DFT results

Calculations on Ga3InAs3N in Pm, No. 6 with PET-OMat-S (machine-learned potential) yield an E_form of -0.22 eV/atom. With BEEF-vdW, we obtain for BiSbSTe2 in C2/m, No. 12 an E_form of -0.21 eV/atom. Calculations on the Co-Ni-Cu compound CoNiCu8 in P2/m, No. 10 with SevenNet-l3i5 (machine-learned potential) yield an E_form of 0.01 eV/atom. Calculations on Hf2B3C in Imm2, No. 44 with PET-OMAD-S (machine-learned potential) yield an E_form of -0.77 eV/atom.